When monoclinic Hf0.5Zr0.5O2 of space group P21/c doped with Y at a 3.12% cation-site fraction and H at a 1.56% anion-site fraction (relaxed lattice parameters and positions (zero stress), one Zr16Hf15YO63H SQS, no configurational averaging) is calculated with HSE06 on r2SCAN+rVV10 geometries (remark: not checked against measurements), the highest filled level relative to the polar Pca21 phase's (aligned at the anions) is 0.01 eV and the lowest empty level relative to the polar Pca21 phase's (aligned at the anions) is -0.23 eV.
We ran HSE06 on r2SCAN+rVV10 geometries on m-phase Hf0.75Zr0.25O2 (P21/c) with a titanium content of 6.25% of all cations (relaxed lattice parameters and positions (zero stress), one Hf23Zr7Ti2O64 SQS, no configurational averaging) (remark: not checked against measurements) and found that its highest filled level relative to the polar Pca21 phase's (aligned at the anions) is 0.04 eV and its lowest empty level relative to the polar Pca21 phase's (aligned at the anions) is 0.00 eV.